Formula & Space group & System & Method & Result \\
\hline
MgAl2Si2O8 & Cmce & - & a fit to the RPA's screening (on r²SCAN's bands) & range-separation parameter μ 1.49 Å⁻¹ \\
Be2SeS & P63mc & - & DFT-HSE06 & computed smallest direct gap 5.27 eV; mass density 3.42 g/cc; decomposition energy (negative if stable) 23 meV/atom \\
Ba2CaPoO6 & Fm-3m & treated as non-magnetic & r²SCANh & formation enthalpy -2.37 eV/atom \\
Ag5Ga3Te8 & P-4 & - & DFT-r2SCAN & bulk modulus B 46 GPa \\
Be2GaAlAs2Te2 & Pm & - & DFT-HSE06 & computed smallest direct gap 2.01 eV; computed E_g^SOC 1.77 eV \\
ThTi2O6 & C2/m & point defect V_O & r²SCAN, against HSE06's band edges & oxygen vacancy donor level below the conduction band minimum 0.94 eV; deepest defect energy level (above the VBM or below the CBM, whichever is closer) 1.05 eV \\
CuGa2AsTe2 (001) & I-4m2 & - & r²SCAN+rVV10 & ionization potential 4.68 eV \\
LaSc2O4 & R-3m & - & DFT-r2SCAN & mass density 4.71 g/cc; decomposition energy (negative if stable) 135 meV/atom; D(E_F) 0.21 per eV per atom \\